Calculated properties

When initially bare Au(111), after adsorbing 1.1 O per nm² (0.87 nm² cell) is calculated with r²SCAN+rVV10 (remark: from a provisional projection), the avg. O-Au ICOHP (fcc hollow, added O bonded to 3 Au) is -2.21 eV and the average order of the O–Au bonds as given by ICOBI for added oxygen occupying an fcc hollow and attached to 3 Au is 0.32.